Simulation summary

Calculations on ScInK2I6 (R3, No. 146) with PET-OMAD-S (machine-learned potential) (remark: without LO-TO splitting) yield a highest zone-center phonon frequency of 185 cm⁻¹.
With r²SCAN, we obtain for cubic Mg2Ge (at the lattice parameters of Mg2Si) (remark: without LO-TO splitting) a highest zone-center phonon frequency of 269 cm⁻¹.
With r²SCAN, we obtain for PdRb2S2 (Cmc2_1, No. 36) (remark: without LO-TO splitting) a highest zone-center phonon frequency of 319 cm⁻¹.
With PBEsol, we obtain for vacancy-ordered double perovskite SnK2I6 (Fm-3m, No. 225) (remark: without LO-TO splitting) a highest zone-center phonon frequency of 162 cm⁻¹.
With PBEsol, we obtain for Hf2Zr4CoSn2 (Amm2) (remark: without LO-TO splitting) a highest zone-center phonon frequency of 214 cm⁻¹.
With PBEsol, we obtain for LiSrTeF (P4/nmm, No. 129) (remark: without LO-TO splitting) a highest zone-center phonon frequency of 389 cm⁻¹.
Calculations on Bi2HgHf6 (P-62m, No. 189) with SevenNet-l3i5 (machine-learned potential) (remark: doubtful: it relaxed to a cell whose proportions differ from the given one's by over 8%; without LO-TO splitting) yield a highest zone-center phonon frequency of 140 cm⁻¹.
Calculations on RuMoNb6 (Pmmm, No. 47) with MACE-MPA-0 (machine-learned potential) (remark: without LO-TO splitting) yield a highest zone-center phonon frequency of 238 cm⁻¹.